Q: What does r2SCAN meta-GGA give for Hf2Ti2O (space group P4/mmm) (+2% uniaxial strain along [110])?
A: The mean transverse strain ε_trans is -0.409 %.

Task: estimate the r2SCAN meta-GGA result for Mg3N2 (space group R-3c) (-1% uniaxial strain along [0001]).
Answer: mean transverse strain ε_trans 0.186 %

Task: estimate the r2SCAN meta-GGA result for Cd4SnSe5 (space group I4/mmm) (+2% uniaxial strain along [110]).
Answer: mean transverse strain ε_trans -0.492 %

Task: estimate the r2SCAN+D3(BJ) result for Hf2TiSe3Te3 (space group P3m1) (+3% uniaxial strain along [11-20]).
Answer: mean transverse strain ε_trans -0.594 %